compound & case & method & remark & result \\
\hline
Cd-substituted GaAlAs$_{2}$ (P-4m2, 12.5% of the Al sublattice, dopant concentration 1.4×10²¹ cm⁻³) & ordered alloy, periodically repeated neutral dopants, lattice constants fixed at the undoped r2SCAN values, no SOC & TASK on r2SCAN geometries & not checked against measurements & root-mean-square matrix element for hole scattering by dopants, multiplied by the cell volume, at wavevector transfer 0.78 Å⁻¹ and 0.23 eV from the band edge 120 eV Å³ \\
GaP (F-43m) with a substitutional germanium concentration of 1.5×10²¹ cm⁻³ (6.25% of the phosphorus sublattice) & neutral dopants in a periodic supercell, undoped r2SCAN lattice parameters, without SOC & LAK on r2SCAN geometries & not checked against measurements & root-mean-square matrix element for hole scattering by dopants, multiplied by the cell volume, at wavevector transfer 0.81 Å⁻¹ and 0.29 eV from the band edge 160 eV Å³ \\
Zn-doped Ge (Fd-3m, 3.12 at.% substitutional Zn, 1.4×10²¹ cm⁻³) & periodic charge-neutral doping, pristine r2SCAN lattice constants, SOC not included, using the L-valley conduction band edge & TASK on r2SCAN geometries & not checked against measurements & root-mean-square matrix element for hole scattering by dopants, multiplied by the cell volume, at wavevector transfer 0.78 Å⁻¹ and 0.40 eV from the band edge 170 eV Å³ \\
GaSb (F-43m) with C on 1.56% of the Sb sites (2.7×10²⁰ cm⁻³) & periodic array of neutral dopants, at the undoped r2SCAN+rVV10 lattice, no spin-orbit coupling & TASK on r2SCAN geometries & not checked against measurements & root-mean-square matrix element for hole scattering by dopants, multiplied by the cell volume, at wavevector transfer 0.45 Å⁻¹ and 0.22 eV from the band edge 18 eV Å³ \\
InSb (F-43m) with Be on 6.25% of the In sites (9.0×10²⁰ cm⁻³) & periodic array of neutral dopants, at the undoped r2SCAN+rVV10 lattice, no spin-orbit coupling & r²SCAN & not checked against measurements & root-mean-square matrix element for hole scattering by dopants, multiplied by the cell volume, at wavevector transfer 0.68 Å⁻¹ and 0.27 eV from the band edge 9 eV Å³ \\
Zn-substituted InAlP$_{2}$ (P-4m2, 12.5% of the In sublattice, dopant concentration 1.4×10²¹ cm⁻³) & ordered alloy, periodically repeated neutral dopants, lattice constants fixed at the undoped r2SCAN values, no SOC & LAK on r2SCAN geometries & not checked against measurements & root-mean-square matrix element for hole scattering by dopants, multiplied by the cell volume, at wavevector transfer 0.78 Å⁻¹ and 0.21 eV from the band edge 51 eV Å³ \\
ZnSe (F-43m) with Li on 3.12% of the Zn sites (6.9×10²⁰ cm⁻³) & periodic array of neutral dopants, at the undoped r2SCAN lattice, no spin-orbit coupling & r²SCAN & not checked against measurements & root-mean-square matrix element for hole scattering by dopants, multiplied by the cell volume, at wavevector transfer 0.55 Å⁻¹ and 0.19 eV from the band edge 4 eV Å³ \\
Mg-substituted AlSb (F-43m, 3.12% Mg occupancy on the Al site, 5.4×10²⁰ cm⁻³) & ordered doping with neutral centers, lattice parameters constrained to undoped r2SCAN+rVV10 values, excluding spin-orbit coupling & LAK on r2SCAN geometries & not checked against measurements & root-mean-square matrix element for hole scattering by dopants, multiplied by the cell volume, at wavevector transfer 0.51 Å⁻¹ and 0.21 eV from the band edge 69 eV Å³ \\
InAs (F-43m) with Sn on 3.12% of the As sites (5.6×10²⁰ cm⁻³) & periodic array of neutral dopants, at the undoped r2SCAN+rVV10 lattice, no spin-orbit coupling & TASK on r2SCAN geometries & not checked against measurements & root-mean-square matrix element for hole scattering by dopants, multiplied by the cell volume, at wavevector transfer 0.52 Å⁻¹ and 0.24 eV from the band edge 180 eV Å³ \\
Ca-substituted InAs (F-43m, 1.56% Ca occupancy on the In site, 2.8×10²⁰ cm⁻³) & ordered doping with neutral centers, lattice parameters constrained to undoped r2SCAN+rVV10 values, excluding spin-orbit coupling & TASK on r2SCAN geometries & not checked against measurements & root-mean-square matrix element for hole scattering by dopants, multiplied by the cell volume, at wavevector transfer 0.45 Å⁻¹ and 0.17 eV from the band edge 28 eV Å³ \\
2H-MoS$_{2}$ (space group P63/mmc) with Ta replacing 3.12% of the Mo atoms (5.8×10²⁰ cm⁻³) & layered bulk, neutral dopants in a periodic supercell, undoped r2SCAN+rVV10 lattice parameters, without SOC & TASK on r2SCAN+rVV10 geometries & not checked against measurements & root-mean-square matrix element for hole scattering by dopants, multiplied by the cell volume, at wavevector transfer 0.57 Å⁻¹ and 0.48 eV from the band edge 96 eV Å³ \\
Zn-substituted GaP (F-43m, 1.56% Zn occupancy on the Ga site, 3.9×10²⁰ cm⁻³) & neutral dopants in a periodic supercell, undoped r2SCAN lattice parameters, without SOC & r²SCAN & not checked against measurements & root-mean-square matrix element for hole scattering by dopants, multiplied by the cell volume, at wavevector transfer 0.50 Å⁻¹ and 0.20 eV from the band edge 39 eV Å³ \\